Task: estimate the r2SCAN+rVV10 result for the ligand transfer F* + Hacac → acac* + HF, which hands acac to the added Ga atom (originally bonded to 6 F) on GaF₃(011̄2) with an extra GaF₃ formula unit (lateral cell area of 2.01 nm²).
Answer: Bader charge of the reacting Ga atom at the transition state 2.16 e, Bader charge of the reacting F atom at the transition state -0.72 e and Bader charge of the reacting H atom at the transition state 0.68 e

Task: estimate the RPBE on rescaled rev-vdW-DF2 geometries result for outward diffusion of N at the ferromagnetic Ni(111) surface (the most weakly bound atom of an adsorbed layer of 4.2 N atoms/nm² (2 per cell), with the others left on the surface, from its most stable site 2.15 to 4.3 Å deep to that up to 2.15 Å deep) (remark: not checked against measurements).
Answer: Ea (overall, without ZPE) 1.55 eV

Q: What does harmonic transition-state theory on optB88-vdW//rev-vdW-DF2 give for the elementary step CoH(PF₃)₂* → Co(PF₃)₂* + H* at the Co/Si-terminated (110) surface of CoSi₂ (remark: the same calculation in rev-vdW-DF2 missed its lab check on barriers)?
A: The log₁₀ of the forward rate constant kf (s⁻¹) at 200 °C is 9.9, the log₁₀ of the forward rate constant kf (s⁻¹) at 300 °C is 10.5, the log₁₀ of the forward rate constant kf (s⁻¹) at 400 °C is 11.0 and the log10 kb (s⁻¹ per site, unit coverages) at 300 °C is 11.0.

Task: estimate the RPBE on r2SCAN geometries result for Fe on N's site in Ta5N6 (P63/mcm) (remark: not checked against measurements).
Answer: Fe impurity formation energy, referenced to bulk Fe and N₂ 3.00 eV

Task: estimate the r²SCAN result for Mg-substituted SiGe (F-43m, 3.12% Mg occupancy on the Ge site, 7.3×10²⁰ cm⁻³) (ordered alloy, periodically repeated neutral dopants, lattice constants fixed at the undoped r2SCAN values, no SOC) (remark: not checked against measurements; its carriers are neither clearly free nor bound; the valence band edge is ill-defined).
Answer: change in energy with doping of the lowest level split from the top of the valence band, for minority spin -0.488 eV, lowest Ev sublevel spectral weight (minority spin) 31 %, doping-induced shift of the second-lowest level of the split valence band edge (minority spin) 0.361 eV and minority-spin spectral weight of the second-lowest level of the split valence band edge 67 %

Q: What does LC-ωPBE-D3(BJ)/SMD//B3LYP-D4 give for the aqueous cleavage of the Si-Si bond of Si(OH)₂-Si on an edge of a ten-atom silicon cage capped with H, as on a (100) face (a cluster model of silicon), by HF₂⁻ with NH₄⁺ (reactants plus 3 explicit H2O, preformed etchant complex conc. 1 M, associative mechanism) (remark: this method missed its lab check)?
A: The Gibbs free energy of activation ΔG‡ at 25 °C for the greatest climb from the reactants or any previously reached minimum is 60.3 kJ mol⁻¹ and the log10 of the per-bond transition state theory rate in s⁻¹ at 25 °C with 1 M preformed etchant complex is 2.2.

Q: What does DD-PBE0 on HSE06 geometries give for Fe on Ga's site next to Sn on Ga's site in β-Ga2O3 (C2/m) (charge +1, spin 5/2, on the Ga site with 6 O at a mean 2.00 Å and the Ga site with 6 O at a mean 2.00 Å, about C1 symmetry, nucleus: O with 2 Ga at 1.84 Å and 1 Fe at 1.93 Å, 1.93 Å from the atom with the most spin)?
A: The isotropic hyperfine interaction with the oxygen-17 nucleus is -16.3 MHz, the ¹⁷O anisotropic HFCC A_aniso (A∥ = A_iso + 2A_aniso) is -2.00 MHz, the ¹⁷O quadrupole coupling constant is 5.74 MHz and the local spin population from Voronoi analysis is 0.123 electrons.

Task: estimate the HSE06 ΔSCF on r2SCAN+rVV10 geometries result for a C atom (in C16H40N4Ta; bonded to N and 3 C) of reacted Ta(NtBu)(NEt2)3 (turned into C16H40N4Ta (with H from the slab, on O)) on hydroxyl-covered monoclinic HfO₂(1̄11) with OH densities of 2.3 nm⁻² (terminal) and 2.3 nm⁻² (bridging) (adsorbed at a surface density of 0.57 × 10¹⁴ per cm²) (remark: its lab check passed, but had no case like this; other products may be lower).
Answer: binding energy Eb of the carbon 1s level with respect to the vacuum level of the surface without adsorbates (calibrated to one measured line) 290.83 eV

Task: estimate the PBEsol on HSE06 geometries result for a Si dangling bond (backed by two Si and one O) with added F (charge 0; 0.2 Å into the amorphous SiO2 from the Si/SiO2 interface at the channel's upper face; nearest its centre are F at 0.8 Å, Si at 0.8 Å and O at 2.0 Å) in a stack of Si(001)/nitrided SiO₂/HfO₂ stack (remark: atoms' shifts narrowly missed their lab check; one small model of the interface).
Answer: Si 2p ΔBE due to the defect (initial state, single atom, r = 0.8 Å from the defect centre) 0.64 eV, O 1s ΔBE due to the defect (initial state, single atom, r = 2.0 Å from the defect centre) 0.14 eV, initial-state contribution to the defect-induced Si 2p binding-energy shift ΔEB, averaged over 2 atoms at a distance of 2.7 Å from the defect center 0.00 eV, defect-induced initial-state O 1s binding-energy shift for one atom 3.5 Å from the defect center (lower-valued of 2 site types at that distance) -0.14 eV, initial-state O 1s BE shift due to the defect for the atom with the higher of 2 distinct values 3.5 Å from its center -0.05 eV and Si 2p ΔBE due to the defect (initial state, single atom, r = 3.6 Å from the defect centre) 0.08 eV

Q: What does r2SCAN+rVV10 give for one HF molecule in amorphous SiO2 of ordinary density, built by bond switching (at one cell's lowest site, centred 2.63 Å from the nearest atom of the undisturbed glass, closest contact H to O 1.70 Å, at rest) (remark: the glass is a bond-switching model)?
A: The rigid-host harmonic ω_max of the guest is 3580 cm⁻¹, the harmonic wavenumber ν̃ of the 2nd highest guest mode in a rigid glass matrix is 720 cm⁻¹, the harmonic vibrational frequency of the guest's 3rd highest mode with the glass atoms frozen is 630 cm⁻¹, the 4th highest harmonic vibrational wavenumber of the guest in the rigid glass is 190 cm⁻¹, the 5th highest harmonic vibrational wavenumber of the guest in the rigid glass is 110 cm⁻¹ and the 6th highest harmonic vibrational wavenumber of the guest in the rigid glass is 70 cm⁻¹.

Task: estimate the RPBE on r2SCAN geometries result for indium at the nitrogen position in vanadium nitride (P6̄m2) (remark: not checked against measurements; a structure wasn't relaxed in its final electronic state).
Answer: In impurity formation energy, referenced to bulk In and N₂ 12.45 eV

Q: What does r²SCAN give for a Ga atom (bonded to 4 O; 2.49 Å from the defect) at an O vacancy holding two H (charge +2; as one H on metal and a hydroxyl; the missing O was bonded to 3 In and 1 Ga; nearest metals In at 2.1 Å, In at 2.2 Å, Ga at 2.4 Å, In at 2.4 Å and Ga at 3.7 Å) in amorphous In-Ga-Zn oxide (In:Ga:Zn = 3:2:1) (remark: not checked against measurements; a learned potential made the glass; without the cell's charged background, about 0.2 eV higher per unit of positive charge; with the core hole its sign may differ)?
A: The initial-state ΔBE(Ga 1s) vs. the Ga mean in the defect-free film is -0.10 eV and the initial-state Ga 1s core-level binding energy shift relative to the same atom in the defect-free structure is 0.44 eV.

Task: estimate the r2SCAN+rVV10 result for the etch step (*N)3Si(NH2) + HCl(g) → (*N)2SiCl(NH2) + *NH (HCl breaking the Si-N back bond) on β-Si3N4(10-10) with 4.5 NH2 and 4.5 NH per nm² (1.32 nm² cell) (remark: the saddle covers only a later part of the step).
Answer: Si-Cl distance at the transition state (a bond that the reaction forms) 2.50 Å, N-H distance at the transition state (a bond that the reaction forms) 1.03 Å, scissile Cl–H bond length in the transition structure 2.06 Å and scissile Si–N bond length in the transition structure 2.17 Å

Task: estimate the HSE06 on r2SCAN geometries result for an extra Zn atom in amorphous SnO2 (charge +2, Fermi level at mid-gap, mean over cells' lowest sites) (remark: not checked against measurements; a learned potential made the glass).
Answer: solution energy (atomic Zn reference) -5.56 eV

Q: What does LAK on r2SCAN geometries give for an In atom (bonded to 5 O; 2.56 Å from the defect) at interstitial H (charge -1; as a hydroxyl; nearest metals In at 2.6 Å, In at 2.7 Å, In at 2.7 Å, In at 2.9 Å and In at 3.5 Å) in In₂O₃ in the amorphous state (remark: such values missed their lab check, which had only other elements; a learned potential made the glass; it may ionize in a larger cell; metals trap two of the electrons, and in HSE06 such forms are almost never as stable as charge +1; includes a lasting rearrangement of the glass)?
A: The quadrupole coupling constant C_Q of ¹¹⁵In is 361 MHz.

Q: What does rev-vdW-DF2 give for the reaction SiClN(C(CH3)(NCH3))(CH3)* → Me-amd* + SiCl* on Sc/Si-terminated ScSi(010) (axes c < a < b) (Me-amd: N,N'-dimethylacetamidinate) (remark: this method missed its lab check; the barrier may be far too high, as the path may not begin at the reactant's lowest pose)?
A: The ETS − EIS, with the adsorbed reactant as initial state is 0.59 eV.